a-Si2N2O, reaction Si-O + H2S → Si-SH + H-O of one molecule with one Si-O bond, at one 1.64 Å bond picked as typical, with the attacked Si bonded to 1 O and 3 N, and the leaving O to 2 Si at an angle of 133° to the bond, with the molecule beside it, before it reacts by r²SCAN+rVV10 (remark: a learned potential made the glass; other bonds change too) => distance between the attacked Si and the leaving O 1.62 angstrom, Si–S distance (attacked atom to the molecule's S) 3.61 angstrom, distance of the transferred hydrogen atom from the molecule's sulfur atom 1.35 angstrom, leaving O–transferred H separation 2.37 angstrom
fluorosilicate glass (SiOF) with 7 atomic percent fluorine (model composition Si36F8O68), reaction Si-O + HBr → Si-Br + H-O of one molecule with one Si-O bond, at one 1.62 Å bond picked as typical, with the attacked Si bonded to 4 O, and the leaving O to 2 Si at an angle of 142° to the bond, with the molecule beside it, before it reacts by r²SCAN+rVV10 (remark: the glass is a bond-switching model) => distance between the attacked Si and the leaving O 1.62 angstrom, Si–Br distance (attacked atom to the molecule's Br) 5.51 angstrom, distance of the transferred hydrogen atom from the molecule's bromine atom 1.43 angstrom, leaving O–transferred H separation 6.36 angstrom
a-TiSi2O6, reaction Si-O + H2O → Si-OH + H-O of one molecule with one Si-O bond, at one 1.64 Å bond picked for a low product, with the attacked Si bonded to 4 O, and the leaving O to 1 Si and 1 Ti at an angle of 140° to the bond, with the molecule beside it, before it reacts by r²SCAN+rVV10 (remark: a learned potential made the glass; other bonds change too) => distance between the attacked Si and the leaving O 1.65 angstrom, Si–O distance (attacked atom to the molecule's O) 4.93 angstrom, distance of the transferred hydrogen atom from the molecule's oxygen atom 0.99 angstrom, leaving O–transferred H separation 4.83 angstrom
organosilicate glass (SiCOH) with one methyl group to three Si (modelled as Si30C10O55H30), reaction Si-O + CH3OH → Si-OCH3 + H-O of one molecule with one Si-O bond, at one 1.62 Å bond picked for a low transition state, with the attacked Si bonded to 4 O, and the leaving O to 2 Si at an angle of 122° to the bond, in the product by r²SCAN+rVV10 (remark: the glass is a bond-switching model) => distance between the attacked Si and the leaving O 3.39 angstrom, Si–O distance (attacked atom to the molecule's O) 1.62 angstrom, distance of the transferred hydrogen atom from the molecule's oxygen atom 1.66 angstrom, leaving O–transferred H separation 0.98 angstrom